First-principles data

Bi5Ru2O12 (C2/m, No. 12), double counting: fixed, bands: r2scan, kelvin: 600
functional: r2SCAN+DMFT at 600 K with a fixed double counting
smaller of the magnetic-ion shares of the valence and conduction band edge states in DMFT, taken as 0 when no gap exists or a wide band sets it: 0.00 %

NiPtF6 (R-3)
functional: r2SCAN+U
density ρ: 6.38 g/cm3
ΔE vs. competing phases: -80 meV per atom
lab value: density = 6.35 g/cm³ (LiSbF6 type, powder)

Pd2Au5 (C2/c), (201) surface
functional: r2SCAN meta-GGA
workfunction: 5.25 eV

ZrVSi (P4/nmm)
functional: derived from r2SCAN and from the RPA on formation and cohesion (on r2SCAN's orbitals)
unsigned error in the DFT E_form relative to RPA: 0.04 eV atom⁻¹